| compound | space group | system | theory | remark | result |
|---|---|---|---|---|---|
| Ti2TaCo3 | P4/mmm | - | DFT (PBEsol) | without LO-TO splitting | highest zone-center phonon 293 cm-1 |
| Pt4S3Se5 | - | sheet | hybrid DFT (HSE06) | doubtful | ionization potential 6.11 eV |